Calculated properties

Crystal; Symmetry; System; Functional; Remark; Result
PdCuMg2; P4/mmm; -; WC; doubtful; "density of states within about 0.2 eV of the Fermi level 0.307 states/eV per atom; mean Fermi velocity 9.262 10⁵ m/s"
Ta5Si; R-3m; -; HISS; doubtful: the cells may differ in a second way, such as a distortion that only some of them made, so their differences needn't come from the stated change; density of states within about 0.2 eV of the Fermi level 0.317 states/eV per atom
MgZrAuAg; F-43m; -; LDA; -; "density of states within about 0.2 eV of the Fermi level 0.427 states/eV per atom; mean Fermi velocity 5.073 10⁵ m/s"
CeCoGe3; I4mm; +1% uniaxial strain along [100]; r²SCAN; doubtful; density of states within about 0.2 eV of the Fermi level 0.975 states/eV per atom
MnAlSi; I4/mmm; in the MnGaSi lattice; optB86b-vdW; -; density of states within about 0.2 eV of the Fermi level 0.677 states/eV per atom
Ti2Ta; Cmcm; in the Ti2V lattice; r2SCAN+SOC; -; density of states within about 0.2 eV of the Fermi level 1.004 states/eV per atom
ordered HfSi0.5Ge0.5; Amm2; in the Ti2SiGe lattice; optB88-vdW; -; density of states within about 0.2 eV of the Fermi level 0.218 states/eV per atom
Nb2C; P-3m1; (10-10)-plane biaxial strain: +1.6%; HSE; -; "density of states within about 0.2 eV of the Fermi level 0.212 states/eV per atom; mean Fermi velocity 3.809 10⁵ m/s; energy relative to the unstrained cell 8.401 meV/atom; mean in-plane stress, positive in tension 6.721 GPa"
ZnIn; P63/mmc; -; LDA; -; "density of states within about 0.2 eV of the Fermi level 0.292 states/eV per atom; mean Fermi velocity 12.37 10⁵ m/s"
HfNbO4; I-4m2; external pressure of 8 GPa; vdW-DF3-opt2; -; density of states within about 0.2 eV of the Fermi level 0.698 states/eV per atom
WRuAg2; I-4m2; -; revTPSS; -; "density of states within about 0.2 eV of the Fermi level 0.603 states/eV per atom; mean Fermi velocity 2.887 10⁵ m/s"
A15 Nb3Ge; Pm-3n; -; LDA; -; density of states within about 0.2 eV of the Fermi level 1.372 states/eV per atom
La2Au3Ga; Pmm2; in the Sr2Au3Ga lattice; HSE; -; density of states within about 0.2 eV of the Fermi level 0.599 states/eV per atom
BaFe2C2; I4/mmm; -; LDA (VWN); -; density of states within about 0.2 eV of the Fermi level 0.668 states/eV per atom
MoReS3Te; P3m1; -; PBEsol+SOC; -; density of states within about 0.2 eV of the Fermi level 0.387 states/eV per atom
ScAg2In4; P4/mmm; -; r²SCAN; -; density of states within about 0.2 eV of the Fermi level 0.375 states/eV per atom